Compound; Symmetry; Case; Functional; Remark; Substitution energy [eV]
HfNb3O6; #148; Y dopant on a Hf site, site fraction 1/4; MS-B86bl; doubtful: it includes the strain energy of another functional's geometry; 0.45